First-principles data

a collision-limit estimate on ωB97M-V//PBE0-D3(BJ) predicts that the gas-phase reaction AlMe2(OSiMe3) → AlMe2 + OSiMe3 (remark: not checked against measurements) has an upper bound on log10(k∞/s⁻¹) at 200 °C of -44.6, an upper bound on log10(k∞/s⁻¹) at 300 °C of -33.5 and an upper bound on log10(k∞/s⁻¹) at 400 °C of -25.7.
a collision-limit estimate on r²SCAN-D4//PBE0-D3(BJ) gives the gas-phase reaction [In(NHMe)3]2 → 2 In(NHMe)3 (remark: not checked against measurements) an upper bound on log10(k∞/s⁻¹) at 200 °C of -1.3, an upper bound on log10(k∞/s⁻¹) at 300 °C of 2.4 and an upper bound on log10(k∞/s⁻¹) at 400 °C of 5.1.
a collision-limit estimate on ωB97M(2)//PBE0-D3(BJ) gives the gas-phase reaction ReF2 → ReF + F (remark: not checked against measurements; a ground state's spin is unsure) an upper bound on log10(k∞/s⁻¹) at 200 °C of -43.3, an upper bound on log10(k∞/s⁻¹) at 300 °C of -32.8 and an upper bound on log10(k∞/s⁻¹) at 400 °C of -25.5.
a collision-limit estimate on PBE0-D3(BJ) gives the gas-phase reaction Ba(triaz)2 → Ba(triaz) + triaz (triaz: 1,3-diisopropyltriazenido) (remark: not checked against measurements) an upper bound on log10(k∞/s⁻¹) at 200 °C of -19.2, an upper bound on log10(k∞/s⁻¹) at 300 °C of -12.0 and an upper bound on log10(k∞/s⁻¹) at 400 °C of -7.0.
a collision-limit estimate on ωB97M-V//PBE0-D3(BJ) gives the gas-phase reaction [ZnHCl]2 → 2 ZnHCl (remark: not checked against measurements) an upper bound on log10(k∞/s⁻¹) at 200 °C of 8.2, an upper bound on log10(k∞/s⁻¹) at 300 °C of 9.6 and an upper bound on log10(k∞/s⁻¹) at 400 °C of 10.6.
a collision-limit estimate on PBE0-D3(BJ) gives the gas-phase reaction GeMe3I → GeMe2I + Me (remark: not checked against measurements) an upper bound on log10(k∞/s⁻¹) at 200 °C of -16.1, an upper bound on log10(k∞/s⁻¹) at 300 °C of -10.0 and an upper bound on log10(k∞/s⁻¹) at 400 °C of -5.8.
a collision-limit estimate on ωB97M-V//PBE0-D3(BJ) predicts that the gas-phase reaction [ScBr3]2 → 2 ScBr3 (remark: not checked against measurements) has an upper bound on log10(k∞/s⁻¹) at 200 °C of -2.0, an upper bound on log10(k∞/s⁻¹) at 300 °C of 1.6 and an upper bound on log10(k∞/s⁻¹) at 400 °C of 4.2.
a collision-limit estimate on r²SCAN-D4//PBE0-D3(BJ) predicts that the gas-phase reaction Cu(nacnac)(OH2) → Cu(nacnac) + H2O (nacnac: N,N'-dimethyl-2,4-pentanediiminato) (remark: not checked against measurements) has an upper bound on log10(k∞/s⁻¹) at 200 °C of 12.5.